{"formula": "Nb-doped WS2 (10^20.51 cm⁻³) grown at 1100 °C with an anion share of 0.7", "xc": "Our DFT code (r²SCAN)", "remark": "an upper limit", "base-10 logarithm of the compensating charge per cubic centimeter": 12}
{"formula": "Ge, doped with 10^20.2 cm⁻³ Ga, grown at 600 °C", "xc": "Our DFT code (r²SCAN)", "remark": "an upper limit", "base-10 logarithm of the compensating charge per cubic centimeter": 12}
{"formula": "Nb-doped MoS2 (10^20.55 cm⁻³) grown at 1100 °C with an anion share of 0.7", "xc": "Our DFT code (r²SCAN)", "remark": "an upper limit", "base-10 logarithm of the compensating charge per cubic centimeter": 12}
{"formula": "Li-doped Cu2O (10^15 cm⁻³) grown at 1100 °C with an anion share of 1", "xc": "HSE06 defect energies in mass-action equilibrium", "base-10 logarithm of the compensating charge per cubic centimeter": 15.61}
{"formula": "Tl-doped SnO (10^18.75 cm⁻³) grown at 300 °C with an anion share of 1", "xc": "Our DFT code (r²SCAN)", "remark": "an upper limit", "base-10 logarithm of the compensating charge per cubic centimeter": 12}
{"formula": "diamond (C), doped with 10^19 cm⁻³ B, grown at 1700 °C", "xc": "HSE06 (33% exact exchange in cubic BN) defect energies in mass action", "remark": "an upper limit", "base-10 logarithm of the compensating charge per cubic centimeter": 12}
{"formula": "P-doped ZnTe (10^17.9 cm⁻³) grown at 650 °C with an anion share of 0.45", "xc": "Our DFT code (r²SCAN)", "remark": "an upper limit", "base-10 logarithm of the compensating charge per cubic centimeter": 12}
{"formula": "crystal of GaAs with zinc doping of 10^18.2 per cm³, thermally annealed at 475 °C following 640 °C growth at anion share 0.4 under hydrogen at 10^−1 bar", "xc": "Our DFT code (r²SCAN)", "remark": "an upper limit", "base-10 logarithm of the compensating charge per cubic centimeter": 12}
{"formula": "K-doped SnSe (10^16 cm⁻³) grown at 320 °C with an anion share of 1", "xc": "HSE (33% exact exchange) defect energies in mass action", "remark": "an upper limit", "base-10 logarithm of the compensating charge per cubic centimeter": 12}
{"formula": "Ge co-doped with Ga (10^20.05 cm⁻³) and Sn (10^20 cm⁻³) and grown at 700 °C", "xc": "HSE (25% exact exchange in Si, 33% in Ge) defect energies with mass action", "remark": "an upper limit", "base-10 logarithm of the compensating charge per cubic centimeter": 12}
{"formula": "4H-SiC sample with 10^17.7 aluminum impurity atoms per cubic centimeter, grown at an anion share of 1 and a temperature of 1600 °C", "xc": "HSE06 defect energies in mass action", "remark": "an upper limit", "base-10 logarithm of the compensating charge per cubic centimeter": 12}
{"formula": "Be-doped GaP (10^15.6 cm⁻³) grown at 900 °C with an anion share of 0", "xc": "VASP (PBEsol with hybrid band edges)", "remark": "an upper limit", "base-10 logarithm of the compensating charge per cubic centimeter": 12}
{"formula": "Na-doped SnO (10^18.8 cm⁻³) grown at 550 °C with an anion share of 1", "xc": "Our DFT code (r²SCAN)", "remark": "an upper limit", "base-10 logarithm of the compensating charge per cubic centimeter": 12}
{"formula": "WS2 with 20% MoS2, doped with 10^20.46 cm⁻³ Nb, grown at 1100 °C with anion share 0.92", "xc": "VASP (PBEsol with hybrid band edges)", "remark": "an upper limit", "base-10 logarithm of the compensating charge per cubic centimeter": 12}
{"formula": "crystal of CuGaO2 grown at anion share 0.7, copper share 1 and a temperature of 900 °C, with lithium doping of 10^18.5 per cm³", "xc": "VASP (PBEsol with hybrid band edges)", "base-10 logarithm of the compensating charge per cubic centimeter": 18.54}
{"formula": "Nb-doped WSe2 (10^20.3 cm⁻³) grown at 1100 °C with an anion share of 0.8", "xc": "Our DFT code (r²SCAN)", "remark": "an upper limit", "base-10 logarithm of the compensating charge per cubic centimeter": 12}